First-principles data

lithium and gallium co-doped ZnO, hexagonal BN-like polymorph with planarity enforced, 16.7% and 16.7% of cation sites respectively (no applied stress, one SQS realization with cell contents Zn32Li8Ga8O48) was studied in LDA (remark: not checked against measurements), where its energy difference from the wurtzite phase, E − E_wurtzite equals 79.7 meV per formula unit.
Within LDA, calcium and germanium co-doped AlN, hexagonal BN-like polymorph with planarity enforced, 25% and 25% of cation sites respectively (no applied stress, one SQS realization with cell contents Al24Ca12Ge12N48) (remark: not checked against measurements) is found to have an energy difference from the wurtzite phase, E − E_wurtzite of 245.2 meV per formula unit.
Within HSE06 on r2SCAN+rVV10 geometries, beryllium and titanium co-doped GaN, hexagonal BN-like polymorph with planarity enforced, 16.7% and 16.7% of cation sites respectively (no applied stress, one SQS realization with cell contents Ga32Be8Ti8N48) (remark: not checked against measurements) is found to have an energy difference from the wurtzite phase, E − E_wurtzite of 312.7 meV per formula unit.
silicon-doped zinc blende Zn0.67Mg0.33O, 4.17% of cation sites, with vacancy compensation on 4.17% of cation sites (no applied stress, one SQS realization with cell contents Zn28Mg16Si2O48) was studied in LDA (remark: not checked against measurements), where its energy difference from the wurtzite phase, E − E_wurtzite equals 39.8 meV per formula unit.
rock salt AlN with Li on 2.08% of the cation sites and Ti on 4.17% of the cation sites (stress-free, one quasi-random Al45Ti2LiN48 cell) was studied in r²SCAN (remark: the same calculation in r2SCAN+rVV10 missed its lab check), where its energy difference from the wurtzite phase, E − E_wurtzite equals 289.9 meV per formula unit.
Within LDA, magnesium and silicon co-doped Al0.75Sc0.25N, rocksalt phase, at 4.17% and 4.17% of the cation sites, respectively (no applied stress, one SQS realization with cell contents Al32Sc12Si2Mg2N48) (remark: the same calculation in r2SCAN+rVV10 missed its lab check) is found to have an energy difference from the wurtzite phase, E − E_wurtzite of 65.7 meV per formula unit.
calcium and hafnium co-doped Al0.75Sc0.25N, rocksalt phase, at 4.17% and 4.17% of the cation sites, respectively (no applied stress, one SQS realization with cell contents Al32Sc12Hf2Ca2N48) was studied in r²SCAN (remark: the same calculation in r2SCAN+rVV10 missed its lab check), where its energy difference from the wurtzite phase, E − E_wurtzite equals 187.4 meV per formula unit.
strontium and silicon co-doped AlN, hexagonal BN-like polymorph with planarity enforced, 12.5% and 12.5% of cation sites respectively (no applied stress, one SQS realization with cell contents Al36Sr6Si6N48) was studied in LDA (remark: not checked against measurements), where its energy difference from the wurtzite phase, E − E_wurtzite equals 296.0 meV per formula unit.
beryllium and zirconium co-doped AlN, hexagonal BN-like polymorph with planarity enforced, 4.17% and 4.17% of cation sites respectively (no applied stress, one SQS realization with cell contents Al44Be2Zr2N48) was studied in PBEsol (remark: not checked against measurements), where its energy difference from the wurtzite phase, E − E_wurtzite equals 166.8 meV per formula unit.
beryllium and tin co-doped GaN, rocksalt phase, at 4.17% and 4.17% of the cation sites, respectively (no applied stress, one SQS realization with cell contents Ga44Be2Sn2N48) was studied in HSE06 on r2SCAN+rVV10 geometries (remark: the same calculation in r2SCAN+rVV10 missed its lab check), where its energy difference from the wurtzite phase, E − E_wurtzite equals 917.0 meV per formula unit.
cubic zinc-blende GaN with 37.5% of the cations substituted by Zn and 12.5% by Mo (no applied stress, one SQS realization with cell contents Ga24Zn18Mo6N48) was studied in HSE06 on r2SCAN+rVV10 geometries (remark: not checked against measurements; a structure wasn't relaxed in its final electronic state; a structure has almost no gap, so the k-mesh may be too coarse; sensitive to the k-mesh or electronic state), where its energy difference from the wurtzite phase, E − E_wurtzite equals -50.0 meV per formula unit.
zinc and titanium co-doped Al0.67Sc0.33N, rocksalt phase, at 8.33% and 8.33% of the cation sites, respectively (no applied stress, one SQS realization with cell contents Al24Sc16Ti4Zn4N48) was studied in LDA (remark: the same calculation in r2SCAN+rVV10 missed its lab check), where its energy difference from the wurtzite phase, E − E_wurtzite equals -33.4 meV per formula unit.
Within PBEsol, rock salt Al0.67Sc0.33N with As on 2.08% of the anion sites (stress-free, one quasi-random Al32Sc16N47As cell) (remark: the same calculation in r2SCAN+rVV10 missed its lab check) is found to have an energy difference from the wurtzite phase, E − E_wurtzite of 84.4 meV per formula unit.
beryllium and germanium co-doped GaN, rocksalt phase, at 12.5% and 12.5% of the cation sites, respectively (no applied stress, one SQS realization with cell contents Ga36Be6Ge6N48) was studied in PBEsol (remark: the same calculation in r2SCAN+rVV10 missed its lab check), where its energy difference from the wurtzite phase, E − E_wurtzite equals 818.3 meV per formula unit.
Within r2SCAN+rVV10, beryllium and titanium co-doped AlN, rocksalt phase, at 8.33% and 8.33% of the cation sites, respectively (no applied stress, one SQS realization with cell contents Al40Be4Ti4N48) (remark: this method missed its lab check) is found to have an energy difference from the wurtzite phase, E − E_wurtzite of 250.9 meV per formula unit.
lithium and niobium co-doped GaN, rocksalt phase, at 4.17% and 4.17% of the cation sites, respectively (no applied stress, one SQS realization with cell contents Ga44Li2Nb2N48) was studied in LDA (remark: the same calculation in r2SCAN+rVV10 missed its lab check), where its energy difference from the wurtzite phase, E − E_wurtzite equals 718.9 meV per formula unit.
Within PBEsol, sphalerite-type ZnO with Se on 4.17% of the anion positions (supercell of Zn48O46Se2, σ_ij = 0 for all components) (remark: not checked against measurements) is found to have an energy difference from the wurtzite phase, E − E_wurtzite of 15.0 meV per formula unit.
Within r2SCAN+rVV10, rock salt AlN with Zn on 25% of the cation sites and Ge on 25% of the cation sites (stress-free, one quasi-random Al24Zn12Ge12N48 cell) (remark: this method missed its lab check) is found to have an energy difference from the wurtzite phase, E − E_wurtzite of 555.4 meV per formula unit.
magnesium and zirconium co-doped Al0.75Sc0.25N, hexagonal BN-like polymorph with planarity enforced, 4.17% and 4.17% of cation sites respectively (no applied stress, one SQS realization with cell contents Al32Sc12Zr2Mg2N48) was studied in HSE06 on r2SCAN+rVV10 geometries (remark: not checked against measurements), where its energy difference from the wurtzite phase, E − E_wurtzite equals 80.0 meV per formula unit.
Within PBEsol, lithium and indium co-doped ZnO, hexagonal BN-like polymorph with planarity enforced, 25% and 25% of cation sites respectively (no applied stress, one SQS realization with cell contents Zn24Li12In12O48) (remark: not checked against measurements) is found to have an energy difference from the wurtzite phase, E − E_wurtzite of 45.4 meV per formula unit.
zinc blende AlN with C on 2.08% of the anion sites and O on 2.08% of the anion sites (supercell of Al48CN46O, σ_ij = 0 for all components) was studied in PBEsol (remark: not checked against measurements), where its energy difference from the wurtzite phase, E − E_wurtzite equals 45.7 meV per formula unit.
layered hexagonal (held flat) Zn0.67Mg0.33O with Se on 8.33% of the anion sites (stress-free, one quasi-random Zn32Mg16O44Se4 cell) was studied in r²SCAN (remark: not checked against measurements), where its energy difference from the wurtzite phase, E − E_wurtzite equals 114.6 meV per formula unit.
Within r2SCAN+rVV10, cation-deficient rocksalt Zn0.67Mg0.33O with 4.17% Al and 2.08% compensating vacancies on the cation sublattice (no applied stress, one SQS realization with cell contents Zn29Mg16Al2O48) (remark: this method missed its lab check) is found to have an energy difference from the wurtzite phase, E − E_wurtzite of -11.4 meV per formula unit.
Within r²SCAN, lithium and tantalum co-doped GaN, rocksalt phase, at 16.7% and 16.7% of the cation sites, respectively (no applied stress, one SQS realization with cell contents Ga32Li8Ta8N48) (remark: the same calculation in r2SCAN+rVV10 missed its lab check) is found to have an energy difference from the wurtzite phase, E − E_wurtzite of 313.7 meV per formula unit.
Al-doped layered hexagonal ZnO with charge-compensating cation vacancies (Al on 4.17%, vacancies on 2.08% of cation sites), layers held flat (no applied stress, one SQS realization with cell contents Zn45Al2O48) was studied in HSE06 on r2SCAN+rVV10 geometries (remark: not checked against measurements), where its energy difference from the wurtzite phase, E − E_wurtzite equals 115.7 meV per formula unit.
rock salt AlN with Mg on 12.5% of the cation sites and Zr on 12.5% of the cation sites (stress-free, one quasi-random Al36Mg6Zr6N48 cell) was studied in HSE06 on r2SCAN+rVV10 geometries (remark: the same calculation in r2SCAN+rVV10 missed its lab check), where its energy difference from the wurtzite phase, E − E_wurtzite equals 152.9 meV per formula unit.
Within PBEsol, zinc blende Al0.67Sc0.33N with Zn on 8.33% of the cation sites and O on 8.33% of the anion sites (stress-free, one quasi-random Al28Sc16Zn4N44O4 cell) (remark: not checked against measurements) is found to have an energy difference from the wurtzite phase, E − E_wurtzite of 100.8 meV per formula unit.
Within r²SCAN, rock salt Zn0.67Mg0.33O with Al on 8.33% of the cation sites and compensating vacancies on 4.17% of the cation sites (stress-free, one quasi-random Zn26Mg16Al4O48 cell) (remark: the same calculation in r2SCAN+rVV10 missed its lab check) is found to have an energy difference from the wurtzite phase, E − E_wurtzite of 8.4 meV per formula unit.
NaCl-type Al0.67Sc0.33N with silicon substituting for 8.33% of the cations and carbon for 8.33% of the anions (no applied stress, one SQS realization with cell contents Al28Sc16Si4C4N44) was studied in PBEsol (remark: the same calculation in r2SCAN+rVV10 missed its lab check), where its energy difference from the wurtzite phase, E − E_wurtzite equals 116.1 meV per formula unit.
Within r2SCAN+rVV10, cubic zinc-blende AlN with 25% of the cations substituted by Sr and 25% by Ge (no applied stress, one SQS realization with cell contents Al24Sr12Ge12N48) (remark: not checked against measurements) is found to have an energy difference from the wurtzite phase, E − E_wurtzite of 127.0 meV per formula unit.
Within PBEsol, lithium and indium co-doped ZnO, rocksalt phase, at 16.7% and 16.7% of the cation sites, respectively (no applied stress, one SQS realization with cell contents Zn32Li8In8O48) (remark: the same calculation in r2SCAN+rVV10 missed its lab check) is found to have an energy difference from the wurtzite phase, E − E_wurtzite of 55.7 meV per formula unit.
Within r²SCAN, cubic zinc-blende AlN with 12.5% of the cations substituted by Ga and 12.5% by La (no applied stress, one SQS realization with cell contents Al36Ga6La6N48) (remark: not checked against measurements) is found to have an energy difference from the wurtzite phase, E − E_wurtzite of 28.7 meV per formula unit.